r2SCAN molecular dynamics predicts that a struck O lattice atom in InGaZnO4 (layered, ordered Ga/Zn sites, lattice constants b < a < c, 1 Ga + 3 In neighbours, 182 atoms, T = 0 K, PKA direction [-0.93 1 -0.13], 51° from the nearest bond direction, impact parameter 0.7 Å on the O atom 3.3 Å along the path, single run with E_PKA = 20.6 eV) (remark: may be off, as a trajectory didn't conserve energy well) has an excess potential energy over the defect-free crystal at t = 312.97 fs of 11.84 eV and an excess potential energy over the defect-free crystal at t = 470.46 fs of 9.92 eV.